PBEsol on rescaled r2SCAN geometries gives N at a vacancy trap on the Ni sublattice of nickel disilicide (NiSi₂) in Fm3̄m, no. 225 (N in 3-fold Si coordination) (remark: not checked against measurements) a binding energy of interstitial N to the vacancy (positive if they attract, without zero-point energy) of 1.18 eV and a binding energy of interstitial N to the vacancy (positive if they attract, with zero-point energy from r2SCAN) of 1.19 eV.

HSE06 ΔSCF on r2SCAN+rVV10 geometries predicts that a Si atom (bonded to 4 Cl, and to 2 N of the surface) of intact adsorbed SiCl4 on AlN(101̄0) surface with every topmost Al capped by one NH₂ and every topmost N by one H (adsorbed at an areal density of 1.08/nm²) (remark: its lab check passed, but had no case like this) has a core-level Si 2p3/2 binding energy (from the vacuum level of the adsorbate-free surface, calibrated to one measured line) of 106.81 eV.

LDA + Kubo-Greenwood on PBEsol geometries gives random vacancies on the Si sublattice of dicobalt silicide (Co₂Si) in Pnma, no. 62 (defect site fraction 12.0/100 overall, 36% on Si sites, FM initial guess, static ions, mean over x, y and z) (remark: may be somewhat high, as the method gives the perfect crystal a resistivity too; unreliable and perhaps mostly an artifact, as the method gives even the perfect crystal a sizable resistivity; the host has few or slow carriers, so it may be off severalfold; any ferromagnetism of this host is weak, and may not be real; the lattice partly rebuilt itself on relaxing; a cell changed shape, which a film might not allow; not fully relaxed) a residual resistivity of one spin channel alone (spin parallel to the starting moments) of 220 μΩ cm and a residual resistivity of one spin channel alone (spin antiparallel to the starting moments) of 280 μΩ cm.

binary-encounter-Bethe (BEB) theory on G0W0 levels//ωB97X-D3(BJ) gives gaseous HfCl2Br (name: bromodichlorohafnium) (remark: not checked against measurements) a peak total electron-impact ionization cross section of 15.4 Å² and an electron energy at the peak of the ionization cross section of 64 eV.

r2SCAN with semicore states gives an O atom (bonded to 3 Ga at 1.83 to 1.89 Å) in amorphous phase of In-Ga-Zn-O with 3:2:1 cation stoichiometry (quenched, defect-free, sample ID 5) (remark: such values missed their lab check; a learned potential made the glass) a quadrupole coupling C_Q of ¹⁷O of 5.21 MHz.

HSE06-D3(BJ)//r2SCAN+rVV10 with a ωB97M-V cluster correction predicts that the etch step (*Ge)GeH2F → *GeF + GeH2(g) (GeH2 leaving) on (111) surface of germanium with every outermost atom terminated by a single hydrogen atom (supercell cross-section 1.25 nm²) (remark: r2SCAN+rVV10 missed its lab check on desorption) has a reaction energy (to the separated products) of 2.23 eV.

r2SCAN+rVV10 gives individual Cd atom on free-standing graphene with a pore-6 defect (six atoms of one ring removed), its 6 edge atoms each decorated with a single F (remark: this method missed its lab check; a lower state that displaces an atom of the sheet isn't counted; a site away from the opening is lower) a binding energy (at its deepest site, against the free atom, positive if bound) of 0.11 eV, an energy relative to bulk Cd (at its deepest site) of 1.22 eV and an energy relative to an adatom on the pristine sheet (at its deepest site) of 0.07 eV.

HSE06 ΔSCF on r2SCAN+rVV10 geometries gives a surface O atom (bonded to Zn, and to C of the adsorbate; accepting an H bond from O; 0.6 Å above the adsorbate-free surface's top heavy atom) beside intact adsorbed hexafluoroacetylacetone (enol) on hydroxylated w-ZnO(0001) with a bridging OH coverage of 5.6 nm⁻² (adsorbed at an areal density of 0.92/nm²) (remark: its lab check passed, but had no case like this; the slab has an unscreened polarization field; the slab's own field lowers the top's lines by roughly 0.2 eV against the substrate's; a bond of the surface opens) a core-level O 1s binding energy (from the vacuum level of the adsorbate-free surface, calibrated to one measured line) of 534.11 eV and a core-level O 1s binding-energy shift (relative to the substrate's own line) of 1.00 eV.

r2SCAN+rVV10//rev-vdW-DF2 gives the dissociation of adsorbed CH₂NH₂ to adsorbed CH₂ and NH₂ on Sc/Si-terminated ScSi(010) (c < a < b setting) (remark: not checked against measurements) a reaction energy (each species adsorbed separately) of -0.63 eV.

RPBE gives diffusion of the interstitial F along the (110) twin boundary in MnP-type NiSi (remark: not checked against measurements; some host atoms leave their sites in the lowest form) a segregation energy from the same defect in bulk NiSi (negative if bound) of -0.85 eV.

r2SCAN+rVV10 predicts that the ligand transfer F* + Zn(CH3)2 → CH3* + ZnF(CH3), which hands CH3 to a top Sc atom (originally bonded to 5 F) on fivefold site of ScF₃(100) (1.62 nm^2 surface supercell) has a zero-point correction to the adsorption energy before reaction of 0.03 eV.

rev-vdW-DF2 predicts that the band of the Si-H stretch of SiH bonded to three Si (one mode per cell) at the reacting site before the step Si-H* + B2H6 → Si-B2H5* + H2 on H-saturated Si(100)-2×1 (two H per dimer, one on each Si) (supercell cross-section 1.2 nm²) has a harmonic wavenumber of 2081 cm-1.

PBEsol ΔSCF on r2SCAN+rVV10 geometries gives an N atom (in C2H6N; bonded to 2 C, and to Ti of the surface; one of 2 alike) of the adsorbed product of the step Hf(NMe2)3* → Hf(NMe2)2* + NMe2* (earlier: Hf(NMe2)4 dissociates at its bond to NMe2) on bare TiO₂ anatase (101) surface (adsorbed at an areal density of 0.86/nm²) (remark: not checked against measurements; the product may have lower forms) a core-level N 1s binding-energy shift (relative to N bonded to 2 C and Hf in gaseous Hf(NMe2)4) of 0.27 eV.

LAK on r2SCAN geometries gives a Zn atom (bonded to 4 O; 3.63 Å from the defect) at an O vacancy (charge +2; the missing O was bonded to 2 In and 2 Zn; nearest metals In at 2.2 Å, Zn at 2.5 Å, Zn at 2.5 Å, Zn at 2.9 Å and Zn at 3.2 Å) in amorphous phase of In-Ga-Zn-O with 5:1:6 cation stoichiometry (remark: such values missed their lab check; a learned potential made the glass; includes a lasting rearrangement of the glass) a quadrupole coupling C_Q of ⁶⁷Zn of -20.2 MHz.

HSE06-D3(BJ) on r2SCAN+rVV10 geometries predicts that a bilayer of GaSe-type GaInS2 (S-Ga-In-S from the bottom) on GaSe-type GaInS2 (S-In-Ga-S from the bottom) in AbbA CbbC stacking (stacking notation starts at the bottom, capitals mark anions) (remark: not checked against measurements; sensitive to the layer spacing, which this method didn't relax) has an energy relative to AbbA BaaB stacking of -4.27 meV per unit cell.

harmonic transition-state theory on optB88-vdW//rev-vdW-DF2 gives the reaction MoO2(acac)2* → MoO(acac)2* + O* on Mo(321) precovered with 5.4 CH3 per nm² (1.67 nm² cell, acac: acetylacetonate) (remark: the same calculation in rev-vdW-DF2 missed its lab check on clean surfaces' barriers; the layer rearranges into a higher form than its reference, and a lower one may exist; the barrier may be far too high, as the path may not begin at the reactant's lowest pose; the search may have missed a lower arrangement of the layer; may be too fast, as any rise to the separated fragments isn't counted) a log10 of the forward rate constant in s⁻¹ (200 °C) of -2.7, a log10 of the forward rate constant in s⁻¹ (300 °C) of 0.2 and a log10 of the forward rate constant in s⁻¹ (400 °C) of 2.2.

r2SCAN+rVV10 predicts that the band of the symmetric C-H stretch of CH3 bonded to N (2 modes per cell) at the reacting site after the step SiMe3(NMe2) → SiMe3* + NMe2* on bare GaN(101̄0) surface with no adsorbates (supercell cross-section 1.0 nm²) (remark: the product may have lower forms) has a mean length of the stretching bonds of 1.102 Å and a Cartesian force constant between the bond's two atoms (along the bond) of 27.1 eV/Å².

DFT-PBEsol predicts that rock salt-type AlN:Li,Hf (8.33% Li, 16.7% Hf, relative to all cations) (stress-free, Al₃₆Hf₈Li₄N₄₈ SQS supercell, one configuration) (remark: the same calculation in r2SCAN+rVV10 missed its lab check) has an energy relative to the wurtzite phase of 73.0 meV per formula unit.

HSE06 on r2SCAN geometries gives cadmium(II) selenide (CdSe) in F4̄3m, no. 216 (under [100] uniaxial tensile stress) (remark: past the first instability in r2SCAN; on a coarse k-mesh that may miss the band edges) a band gap (at r2SCAN's highest stress) of 0.00 eV.

r2SCAN+rVV10 gives the reaction N-H* + MnCp2 → N-Mn(C5H5)* + CpH (first ligand exchange) on β-Si3N4(0001) with 6.0 NH2 and 6.0 NH per nm² (1.50 nm² cell) a length of the new Mn-N bond in the product of 1.90 Å.

r2SCAN-D4//ωB97X-D3(BJ) predicts that the gas-phase protolysis Pt(CH3)2(cod) + CH3CH(CH3)OH → Pt(CH3CH(CH3)O)(CH3)(cod) + CH4 (cod: 1,5-cyclooctadiene) (remark: the same calculation in ωB97M-V missed its lab check on activation energies) has an activation enthalpy at 298 K (from separated reactants, singlet path) of 102.2 kJ/mol.

binary-encounter-Bethe (BEB) theory on G0W0 levels//ωB97X-D3(BJ) predicts that gaseous SnHI (name: hydridoiodotin) (remark: this method missed its lab check) has a peak total electron-impact ionization cross section of 11.2 Å².

LAK on r2SCAN geometries predicts that an O atom (bonded to 1 In, 1 Ga and 1 Zn; 3.52 Å from the defect) at an O vacancy (charge +2; the missing O was bonded to 4 Zn; nearest metals Zn at 2.2 Å, Zn at 2.5 Å, Zn at 2.6 Å, Ga at 3.3 Å and Ga at 3.6 Å) in amorphous In-Ga-Zn oxide (In:Ga:Zn = 1:1:2) (remark: such values missed their lab check; a learned potential made the glass) has a quadrupole coupling C_Q of ¹⁷O of 3.66 MHz.

PBE0-D3(BJ)//ωB97X-D3(BJ) predicts that gaseous FeH (name: iron monohydride) has an adiabatic electron affinity of 0.82 eV.

RPBE ΔSCF on r2SCAN+rVV10 geometries gives an N atom (bonded to 2 H and C, and to Ir of the surface) of intact adsorbed MeNH2 on bare Ir(111) (coverage 0.98 per nm²) (remark: its lab check passed, but had no case like this) a core-level N 1s binding energy (from the Fermi level, calibrated to one measured line) of 399.98 eV.

rev-vdW-DF2 on r2SCAN+rVV10 geometries gives one HF molecule on free-standing monolayer 1H-MoS2 with a vacancy of one Mo and three of its S neighbours (cut from the upper face) (remark: r2SCAN+rVV10 missed its lab check on the few such cases measured; the defect has reconstructed, with an atom moved to another site; the molecule can also react with the sheet) an adsorption energy (in its physisorption well on the upper side, negative if bound) of -0.159 eV.

RPBE//rev-vdW-DF2 predicts that the reaction TiCpCl2* → TiCl2* + (Cp)* on Si-terminated TiSi(210) (axes b < c < a) (remark: this method puts whole depositions too far uphill) has a reaction energy (each species adsorbed separately) of 0.48 eV.

DFT-r2SCAN gives diffusion of the interstitial Cu along the Σ9 (221)[1-10] symmetric tilt grain boundary in rock-salt TiN (remark: not checked against measurements) a segregation energy from the same defect in bulk TiN (negative if bound) of -6.41 eV.

LAK on r2SCAN geometries predicts that CdS:Cl (wurtzite, P6₃mc) with Cl replacing 1.39% of the S atoms (2.8×10²⁰ cm⁻³) (periodically arranged neutral impurities, cell dimensions from r2SCAN+rVV10 for the undoped crystal, no spin-orbit interaction) (remark: the same calculation in HSE06 missed its lab check) has a Fermi level above the valence band edge of 2.602 eV, a rise of the absorption edge of 0.689 eV, an optical effective mass of the electrons of 0.320 m_e and a unscreened plasma energy of 1.09 eV.

HSE06 on r2SCAN geometries predicts that MgZnO2 (Pmc21) with Hf on 6.25% of the Mg sites (1.3×10²¹ cm⁻³) (ordered alloy, periodic array of neutral dopants, at the undoped r2SCAN lattice, no spin-orbit coupling) (remark: not checked against measurements) has a Fermi level above the conduction band edge (undoped host with as many electrons in jellium) of 1.690 eV.

HSE06 ΔSCF on r2SCAN+rVV10 geometries predicts that a Hf atom (bonded to 4 Cl, and to 2 N of the surface) of intact adsorbed HfCl4 on non-crystalline Si₂N₂O with 1.7 NH₂, 3.4 OH and 3.4 NH terminations per nm² (adsorbed at an areal density of 0.85/nm²) (remark: not checked against measurements; one small patch, and a learned potential made the glass; the surface is metastable, as it has a lower form; less sure for a transition metal in a compound) has a core-level Hf 4f7/2 binding-energy shift (relative to Hf bonded to 4 Cl in gaseous HfCl4) of -2.02 eV.

TASK on r2SCAN+rVV10 geometries gives a short-circuited RuO₂(100)/Hf₀.₅Zr₀.₅O₂(001)/RuO₂(100) capacitor with a polar Pca2_1 film and O-terminated electrodes (8 cation planes thick, ordered alloy, rutile RuO2 strained to fit the film, abrupt single-domain model, polarization counted from cubic fluorite, with 1/2 O added for each outermost cation at its top interface, polarized away from the top interface) (remark: not checked against measurements; sensitive to spin; the film became distorted at an interface; sensitive to spin in the reference capacitor; the reference film became distorted at an interface) a shift of the top interface's electron barrier from the stoichiometric interface's of 0.43 eV.